Simulation summary

| Formula | Space group | Case | Theory | Remark | Result |
|---|---|---|---|---|---|
| CsLaZr2O6 | Amm2 | -1% uniaxial strain along [010] | r²SCAN | - | hole conductivity effective mass (directional harmonic mean) 1.399 m0; elastic strain energy 1.043 meV atom⁻¹; σ (uniaxial, tension positive) -2.283 GPa |
| BiSbSeTe2 | R3m | - | r²SCAN+D3(BJ) | - | hole conductivity effective mass (directional harmonic mean) 0.142 m0 |
| ScGa2AlO6 | R3 | +2.4% shear strain between [11-20] and [1-100] | GGA-PBE | - | hole conductivity effective mass (directional harmonic mean) 2.019 m0; elastic strain energy 1.728 meV atom⁻¹; shear stress 2.265 GPa |
| InScO3 | P3m1 | - | LDA | doubtful | hole conductivity effective mass (directional harmonic mean) 1.259 m0 |
| Ge2Y2Te5 | P-3m1, No. 164 | - | r²SCAN | - | hole conductivity effective mass (directional harmonic mean) 0.591 m0 |
| ScCsRb2F6 | I4/m, No. 87 | biaxially strained by -1.2% in the (110) plane | r²SCAN | doubtful | hole conductivity effective mass (directional harmonic mean) 3.516 m0 |
| SnSi5C6 | P3m1, No. 156 | - | GGA-PBE | - | hole conductivity effective mass (directional harmonic mean) 0.615 m0 |
| Si2GeO6 | C222, No. 21 | biaxially strained by -1.6% in the (001) plane | GGA-PBE | doubtful | hole conductivity effective mass (directional harmonic mean) 2.563 m0 |
| ordered PbHf0.5Ti0.5O3 | I4mm, No. 107 | - | r²SCAN | - | hole conductivity effective mass (directional harmonic mean) 0.531 m0 |
| Re2AuNaO8 | I-4, No. 82 | at a pressure of 1.5 GPa | GGA-PBE | - | hole conductivity effective mass (directional harmonic mean) 3.990 m0 |
| Be4CdSSe4 | Imm2, No. 44 | - | GGA-PBEsol | - | hole conductivity effective mass (directional harmonic mean) 0.412 m0 |
| Al3SbAs2 | I-4m2, No. 119 | - | GGA-PBEsol | - | hole conductivity effective mass (directional harmonic mean) 0.206 m0; G_VRH 35.20 GPa; Young's modulus (Voigt–Reuss–Hill average) 89.46 GPa; stiffness matrix element C11 119.2 GPa; stiffness matrix element C12 27.49 GPa |